monoclinic β polymorph of Ga2O3 (C2/m) with Ga-site La doping (site fraction 4.17%, dopant density 1.6×10²¹/cm³), periodic array of neutral dopants, site beside 6 O, at the undoped r2SCAN lattice, site symmetry m / r²SCAN (remark: not checked against measurements) / mean nearest-neighbor distance of La: 2.333 Å / shortest nearest-neighbor distance of La: 2.219 Å / longest nearest-neighbor distance of La: 2.433 Å / displacement of La from the lattice site: 0.34 Å / mean nearest-neighbor distance of the replaced atom in the undoped host: 1.998 Å / mean linear lattice strain if the cell were freed: 0.983 %